{"formula": "clean TiN(100)", "case": "surface Ti atom (bonded to 5 N, and to O of the adsorbate; 0.2 Å above the adsorbate-free surface's top heavy atom) beside intact adsorbed acetone, coverage 0.86 × 10¹⁴ cm⁻²", "xc": "r²SCAN+rVV10", "shortest bond length Ti-N [Å]": 2.13, "longest bond length Ti-N [Å]": 2.32, "bond length Ti-O (to the adsorbate) [Å]": 1.83}
{"formula": "a-ZrO2", "case": "reaction Zr-O + NH3 → Zr-NH2 + H-O of one molecule with one Zr-O bond, for one 2.02 Å Zr–O bond chosen for its low-energy transition state, attacked Zr coordinated by 6 O, leaving O by 3 Zr, Zr–O–Zr angles 130° and 132° to that bond", "xc": "PBE0-D3(BJ) on r²SCAN+rVV10 geometries", "remark": "a learned potential made the glass", "theoretical gap of the cell at Γ (before the molecule comes) [eV]": 6.01, "theoretical gap of the cell at Γ (with the molecule beside it, before it reacts) [eV]": 5.86}
{"formula": "a-InGaO (In:Ga = 1:2)", "case": "In atom (bonded to 6 O; 3.96 Å from the defect) at interstitial H (charge -1; as H on metal; nearest metals Ga at 1.8 Å, In at 1.9 Å, In at 2.7 Å, Ga at 2.9 Å and Ga at 3.4 Å)", "xc": "LAK on r²SCAN geometries", "remark": "such values missed their lab check, which had only other elements; a learned potential made the glass; usually not the lowest form at this charge; the sign means little, as η is near 1", "quadrupole coupling C_Q of ¹¹⁵In [MHz]": 188}
{"formula": "cubic HfN", "sg": "Fm-3m, no. 225", "case": "oxygen diffusing interstitially, highest-lying saddle configuration for diffusion in 3D, oxygen neighboured by 4 Hf and 2 N, host nitrogen dislodged from lattice sites", "xc": "DFT (r2SCAN)", "vibrational energy ħω of O in the fixed host (lower of two modes across the path) [meV]": 76, "vibrational energy ħω of O in the fixed host (higher of two modes across the path) [meV]": 97}
{"formula": "single Re atom on freestanding 1T-PtSe2 monolayer with one Se vacancy in the top Se layer", "case": "deposited from above, final relaxed position, 47 atoms in the periodic sheet", "xc": "HSE06+rVV10 on r²SCAN+rVV10 geometries", "highest filled level relative to the vacuum (on the atom's side) [eV]": -5.97, "lowest empty level relative to the vacuum (on the atom's side) [eV]": -4.06}
{"formula": "gas-phase reaction e + Pt(CO)2(OH2) → CO⁺ + Pt(CO)(OH2) + 2e", "xc": "B2GP-PLYP-D3(BJ)//ωB97X-D3(BJ)", "remark": "not checked against measurements", "thermochemical threshold energy at 0 K [eV]": 14.98}
{"formula": "(Mg, W)-codoped t-Hf0.5Zr0.5O2 (P42/nmc) with dopants on 3.12% and 3.12% of cation sites, respectively", "case": "fully relaxed, single Hf15Zr15MgWO64 SQS", "xc": "r²SCAN+rVV10", "remark": "not checked against measurements; the cell is held, and may deform if free", "mean optical permittivity": 4.92}
{"formula": "splitting of a free ClF2 molecule into neutral ClF and F fragments", "xc": "B2GP-PLYP-D3(BJ)//ωB97X-D3(BJ)", "remark": "not checked against measurements", "bond dissociation energy at 0 K [eV]": 0.69}
{"formula": "boron-doped wurtzite Ga0.75Sc0.25N (8.33% of cation sites)", "case": "unstressed single-domain crystal, disorder represented by a single Ga32Sc12B4N48 quasirandom cell", "xc": "r²SCAN+rVV10", "clamped-ion piezoelectric constant e33 [C/m²]": -0.86, "internal-strain part of the piezoelectric constant e33 [C/m²]": 2.43, "clamped-ion elastic constant C33 [GPa]": 409}
{"formula": "F at the Σ5 (210)[001] symmetric tilt grain boundary in fcc Cu", "case": "substituting for Cu, 7.0 solute atoms per nm²", "xc": "r²SCAN + Landauer transport", "remark": "this method missed its lab check on pure metals' clean boundaries; the solute changed the boundary's structure", "specific resistance added to the clean boundary's [fΩ m²]": 1.28, "specific resistance [fΩ m²]": 1.42, "mean electron reflection probability [%]": 62.2, "Landauer conductance per area [×10¹⁵ S/m²]": 0.4373}
{"formula": "cubic AlRu", "sg": "Pm-3m, no. 221", "case": "free-standing (100) slab, 0.45 nm thick,, 3-layer slab, Al-terminated on both sides", "xc": "RPBE on rescaled r²SCAN geometries", "largest atomic magnetic moment [μB]": 0.13, "lowest atomic magnetic moment (negative if opposed to the largest) [μB]": 0.02, "net sum of the atomic magnetic moments (per 3-atom cell) [μB]": 0.17}
{"formula": "hydroxylated anatase TiO2 (001) slab, 4.7 terminal OH per nm², 3.1 OH per nm² replaced by F", "case": "A = 1.28 nm² per surface cell", "xc": "r²SCAN+rVV10", "remark": "a rebuilt layer, which a real surface needn't reach", "mean Bader charge (added F bonded to 1 Ti) [e]": -0.63, "mean F-Ti bond length (added F bonded to 1 Ti) [Å]": 1.774}
{"formula": "gaseous TiCpF2", "case": "name: (cyclopentadienyl)difluorotitanium", "xc": "B2GP-PLYP-D3(BJ)//ωB97X-D3(BJ)", "remark": "not checked against measurements; a ground state's spin is unsure", "adiabatic electron affinity [eV]": 0.49, "anion vertical detachment energy [eV]": 0.85}
{"formula": "(101) surface of α-cristobalite SiO2 with a single-silanol density of 4.9 nm⁻²", "case": "surface O atom (bonded to Si, and to Ta of the adsorbate; 0.1 Å above the adsorbate-free surface's top heavy atom) beside reacted Ta(NtBu)(NMe2)3 (turned into C10H29N4Ta (with H2 from the slab, on O)), coverage 0.61 × 10¹⁴ cm⁻²", "xc": "r²SCAN ΔSCF on r²SCAN+rVV10 geometries", "remark": "its lab check passed, but had no case like this; other products may be lower", "core-level O 1s binding energy (from the vacuum level of the adsorbate-free surface, calibrated to one measured line) [eV]": 536.70, "core-level O 1s binding-energy shift (relative to the substrate's own line) [eV]": -1.27, "initial-state part of the O 1s shift (relative to the substrate's own line) [eV]": -0.44, "final-state (screening) part of the O 1s shift (relative to the substrate's own line) [eV]": -0.83}
{"formula": "Si", "sg": "Fd-3m, no. 227", "case": "ordered alloy with Ga substituting for 1 of 16 Si atoms, electrically neutral F-43m cell of Si15Ga, shear loading along [11-2] on (111), fully relaxed apart from the imposed shear", "xc": "DFT (r2SCAN)", "strain energy (at 1.4% shear strain) [meV/atom]": 0.5, "strain energy (at 3.5% shear strain) [meV/atom]": 3.2, "strain energy (at 7% shear strain) [meV/atom]": 12.8, "strain energy (at 10.5% shear strain) [meV/atom]": 29.2, "strain energy (at 14% shear strain) [meV/atom]": 51.9, "strain energy (at 17.5% shear strain) [meV/atom]": 80.3}
{"formula": "splitting of CHCN* into co-products CH* and CN* on the (110) face of molybdenum", "xc": "harmonic transition-state theory on optB88-vdW//rev-vdW-DF2", "remark": "the same calculation in rev-vdW-DF2 missed its lab check on barriers", "log10 of the forward rate constant in s⁻¹ (200 °C)": 9.0, "log10 of the forward rate constant in s⁻¹ (300 °C)": 9.8, "log10 of the forward rate constant in s⁻¹ (400 °C)": 10.3, "log10 of the backward rate constant in s⁻¹ (300 °C, per site at unit coverages)": 0.7}
{"formula": "Sn(NMe2)4 adsorbed on bare Rh(111)", "case": "adsorbed without dissociation, 1.01/nm²", "xc": "r²SCAN+rVV10", "remark": "partly dissociated, with a bond stretched by over 18%; at best metastable, as a reacted form is lower in r2SCAN+rVV10", "deformation energy of the surface [eV]": 0.21, "deformation energy of the adsorbate [eV]": 2.90, "interaction energy of the deformed adsorbate and surface [eV]": -7.49, "nonlocal dispersion term of the adsorption energy [eV]": -1.45}
{"formula": "gaseous RuH2Cl", "case": "name: chlorodihydridoruthenium", "xc": "ωB97M-V//ωB97X-D3(BJ)", "Ru 4d share of the extra electron's orbital in the relaxed anion [%]": 69, "Ru 5s share of the extra electron's orbital in the relaxed anion [%]": 24, "Cl 3p share of the extra electron's orbital in the relaxed anion [%]": 5, "root-mean-square radius of the extra electron's orbital in the relaxed anion [Å]": 1.5}
{"formula": "gas-phase reaction e + GeH2(GeH3) → GeH2⁺ + GeH3 + 2e (dissociative ionization, cation as a weakly bound fragment complex)", "xc": "CCSD(T)//ωB97X-D3(BJ)", "remark": "not checked against measurements", "thermochemical threshold energy at 0 K [eV]": 10.80}
{"formula": "amorphous InGaZnO4", "case": "O atom (neighbours Ga at 1.91 Å (which has 4 O), In at 2.21 Å (4 O), In at 2.33 Å (6 O), In at 2.42 Å (6 O); 1.95 Å from the defect) at an O vacancy (charge +2; the missing O was bonded to 3 In and 1 Zn; nearest metals In at 2.2 Å, Zn at 2.3 Å, In at 2.4 Å, In at 2.6 Å and Ga at 3.1 Å), 1 eV broadening, energies calibrated against the measured ZnO peak", "xc": "r²SCAN with a full core hole", "remark": "such values missed their lab check; a learned potential made the glass", "onset of the O K-edge absorption (where the cross-section reaches 0.25 Mb) [eV]": 531.97, "centroid of the O K-edge absorption (over 528 to 548 eV) [eV]": 538.07, "peak energy of the O K-edge absorption (1st of 3 peaks) [eV]": 533.2, "peak energy of the O K-edge absorption (2nd of 3 peaks) [eV]": 540.3, "peak energy of the O K-edge absorption (3rd of 3 peaks) [eV]": 546.5}
{"formula": "solution-phase oxidation by HO2⁻ of the Si–Ge linkage in SiH2(OH)–GeH3 (a cluster mimicking SiGe, with water as solvent)", "case": "3 additional explicit water molecules, 1 M etchant, stepwise oxidation", "xc": "ωB97M-V/SMD//B3LYP-D4", "remark": "this method missed its lab check", "electronic energy of the reactant complex relative to the separated reactants [kJ/mol]": -67.7, "electronic energy of the first transition state relative to the separated reactants (Si-O forms) [kJ/mol]": -40.8, "electronic energy of the intermediate relative to the separated reactants (adduct) [kJ/mol]": -67.8, "electronic energy of the second transition state relative to the separated reactants (Ge-O forms, Si-Ge breaks, O-O breaks and H transfer) [kJ/mol]": -42.2, "electronic energy of the product complex relative to the separated reactants [kJ/mol]": -524.3}
{"formula": "a-GaZnO (Ga:Zn = 1:5)", "case": "O atom (bonded to 4 Zn; 2.47 Å from the defect) at interstitial H (charge +1; as a hydroxyl; nearest metals Zn at 2.3 Å, Zn at 2.4 Å, Zn at 2.5 Å, Zn at 2.7 Å and Zn at 2.7 Å)", "xc": "LAK on r²SCAN geometries", "remark": "such values missed their lab check; a learned potential made the glass; includes a lasting rearrangement of the glass", "quadrupole coupling C_Q of ¹⁷O [MHz]": -2.02}
{"formula": "bare Ir(111)", "case": "surface Ir atom (bonded to 9 Ir, and to N of the adsorbate; 0.2 Å above the adsorbate-free surface's top heavy atom; one of 2 alike) beside intact adsorbed Ta(NMe2)5, coverage 0.98 per nm²", "xc": "PBEsol ΔSCF on r²SCAN+rVV10 geometries", "remark": "its lab check passed, but had no case like this; partly dissociated, with a bond stretched by over 18%", "core-level Ir 4f7/2 binding energy (from the Fermi level, calibrated to one measured line) [eV]": 60.62, "core-level Ir 4f7/2 binding-energy shift (relative to the substrate's own line) [eV]": -0.18}
{"formula": "MoCl5* + Si* → MoCl4* + SiCl* on Si-terminated Mo3Si(110)", "xc": "RPBE//rev-vdW-DF2", "remark": "this method puts whole depositions too far uphill", "reaction energy (each species adsorbed separately) [eV]": -0.43}